DFT results

crystal, symmetry, system, method, result
Ti2Ge, P-62m, -, r²SCAN, density 5.74 g/cm³; energy above competing phases -4 meV/atom; cohesive energy 5.09 eV/atom; states at Fermi level 0.54 per eV per atom
Nb5Pd4P4, I4/m, -, r²SCAN, density 8.62 g/cm³; energy above competing phases 18 meV/atom; cohesive energy 5.60 eV/atom; states at Fermi level 0.41 per eV per atom
CaNi4Ga2, I4/mcm, -, r²SCAN, density 6.90 g/cm³; energy above competing phases 35 meV/atom; cohesive energy 4.13 eV/atom; states at Fermi level 0.67 per eV per atom
Zr8BN7, Fm-3m, non-spin-polarized, r²SCAN, density 7.04 g/cm³; cohesive energy 7.11 eV/atom; states at Fermi level 0.38 per eV per atom
Rh18B11, P1, -, r²SCAN, density 10.29 g/cm³; energy above competing phases 31 meV/atom; cohesive energy 6.05 eV/atom; states at Fermi level 0.67 per eV per atom
CaMgSb, P4/nmm, -, GGA-PBEsol, density 3.92 g/cm³; energy above competing phases 138 meV/atom; states at Fermi level 0.77 per eV per atom
Pd5Ge2, C2/c, -, r²SCAN, density 10.45 g/cm³; energy above competing phases 49 meV/atom; cohesive energy 4.46 eV/atom; states at Fermi level 0.30 per eV per atom
Cu2AlBSe4, I-4, -, r²SCAN, density 5.20 g/cm³; energy above competing phases 35 meV/atom; cohesive energy 3.92 eV/atom